| Compound | Case | Theory | Remark | Shortest adsorbate–surface O–Zr distance [Å] | Closest H···O hydrogen-bonding contact from adsorbate O-H to the acceptor O [Å] | Largest O-H bond length change upon adsorption [Å] |
|---|---|---|---|---|---|---|
| H2O on clean monoclinic ZrO2(001) | 0.93 intact molecules per nm² | r2SCAN+rVV10 | the surface is metastable, as it has a lower form; at best metastable, as a reacted form is lower in r2SCAN+rVV10 | 2.35 | 1.74 | 0.041 |